Computed values

We ran HSE06+D3 on LuGeSe3 (P-31c) and found that its net spin moment is 0.0 Bohr magnetons per atom.
We ran r²SCAN on CaY3CuAu3GaSi3 (P63/mmc) and found that its net spin moment is 0.0 Bohr magnetons per atom.
We ran r2SCAN+rVV10 on MgNiCu2Sb2 (I2_12_12_1) and found that its net spin moment is 0.0 Bohr magnetons per atom.
We ran r²SCAN on Na4Al3Ge3O12(NO2) (P-4) and found that its net spin moment is 0.0 Bohr magnetons per atom.